DFT results

Crystal  Symmetry  System  Theory  Remark  Result
wurtzite AlN with Zn on 8.33% of the cation sites and Zr on 8.33% of the cation sites  -  (0001) film at -3% biaxial strain, one quasi-random Al40Zn4Zr4N48 cell  r²SCAN+rVV10  -  volume per cation site 20.87 Å³; c/a ratio 1.666; mean internal coordinate u 0.3752; mean biaxial stress (tension positive) -14.0 GPa
wurtzite GaN  -  vacancy-assisted diffusion of substitutional oxygen on nitrogen sites, path: the lowest for long-range travel within one plane, charge +2  r²SCAN  the pair may not be bound; a rival form or path lies close; not checked against measurements  migration barrier at a hydrostatic volumetric strain of -1.5% 4.116 eV; migration barrier at a hydrostatic volumetric strain of +1.5% 3.886 eV; migration barrier Em (ε_biaxial = -2%, (001) plane) 4.140 eV; Em under [100] uniaxial stress at -1% strain (most favourable orientation) 4.023 eV; Em under [100] uniaxial stress at +1% strain (most favourable orientation) 3.962 eV
wurtzite BeO  P63mc  interstitial H next to interstitial H, in its lowest form at each charge  DD-r²SCAN  the pair may not be bound; not checked against measurements  (+2/0) defect level above the top of the valence band 5.14 eV; pressure coefficient of the (+2/0) transition level relative to the valence band maximum -6 meV/GPa; pressure dependence of the (+2/0) level depth below EC, d(EC − ET)/dP 57 meV/GPa
wurtzite Al0.75Sc0.25N with zirconium substituted on 6.25% of cation sites and a compensating cation-vacancy concentration of 2.08% of cation sites  -  (0001) film at -2% biaxial strain, one quasi-random Al32Sc12Zr3N48 cell, single domain  GGA-PBEsol  not checked against measurements  elastic constant C11 300 GPa; elastic constant C12 164 GPa; elastic constant C13 129 GPa; elastic constant C33 220 GPa; elastic constant C44 85 GPa
amorphous SiO2 with 4.1 Si-CH3 per nm²  -  band of the Si-C stretch of CH3 bonded to Si (mixed with the motion of the slab's own bonds; 4 modes per cell), 1.5 nm² cell  r²SCAN+rVV10  not checked against measurements; one small patch, and a learned potential made the glass; less sure, as it couples to atoms that were held  surface-normal component of the infrared intensity per cell 92 km/mol
H impurity at the hcp Ru (11-23)[1-100] symmetric tilt GB  -  interstitial, 3.63 solute atoms per nm²  LAK + Landauer transport  the same calculation in r2SCAN missed its lab check on pure metals' clean boundaries; the solute changed the boundary's structure; may not be converged  solute-induced increase in specific grain boundary resistance -0.053 fΩ m²; RA product 0.604 fΩ m²; R̄ 51.3 %; area-normalized Landauer conductance 0.8502 ×10¹⁵ S/m²
α-ThSi2-type LaSi2  I41/amd  -  PBEsol + Boltzmann transport  the same calculation in r2SCAN missed its lab check  a-axis phonon-limited resistivity at 295 K 20.6 uOhm cm; ρph along the c axis at 295 K 19.1 uOhm cm; direction-averaged phonon-limited resistivity at 295 K 20.1 uOhm cm
the reaction Al(CH3CH(CH2)CH3)3* + IrF6* → Al(CH3CH(CH2)CH3)3F* + IrF5* on Al/Ir-terminated IrAl(110)  -  -  rev-vdW-DF2  this method puts whole depositions too far uphill; the surface itself rearranges; a bond is so stretched that an adsorbate may be little more than its pieces  ΔE of reaction with adsorbates at infinite separation -2.79 eV
amorphous phase of In-Ga-Zn-O with 1:2:1 cation stoichiometry  -  O atom (neighbours Ga at 1.85 Å (which has 4 O), Ga at 1.87 Å (4 O), In at 2.14 Å (5 O)), defect-free, quenched sample 1, 1 eV broadening, energy scale calibrated to ZnO's measured peak  r²SCAN with a full core hole  not checked against measurements; a learned potential made the glass  σ_peak of the O K-edge absorption (single peak) 1.45 Mb
free pair of neutral strontium and rhenium atoms  -  lowest electronic state found, spin-unrestricted  scalar-relativistic r²SCAN  -  expectation value of the total spin-squared operator S² at r = 0.35 Å 3.79; expectation value of the total spin-squared operator S² at r = 0.4 Å 0.76; expectation value of the total spin-squared operator S² at r = 0.45 Å 0.75; expectation value of the total spin-squared operator S² at r = 0.5 Å 0.76; expectation value of the total spin-squared operator S² at r = 0.6 Å 0.76; expectation value of the total spin-squared operator S² at r = 0.7 Å 0.75
anti-aligned PtSe2-on-HfSe2 bilayer in the AbC BaC registry  -  sites lettered from the bottom, anions in capitals, strained to a common lattice  HSE06 on r²SCAN+rVV10 geometries  not checked against measurements  calculated VBM–CBM gap 1.12 eV
reaction 1/5 Mo3Si(s) + MoBr4(g) → 8/5 MoBr2(s) + 1/5 SiBr4(g)  -  -  rev-vdW-DF2  this method missed its lab check, putting depositions too far uphill  electronic energy of reaction -2.24 eV; free energy change of the reaction at 200 °C, 1 bar of each gas -1.24 eV; free energy change of the reaction at 300 °C, 1 bar of each gas -1.04 eV; free energy change of the reaction at 400 °C, 1 bar of each gas -0.85 eV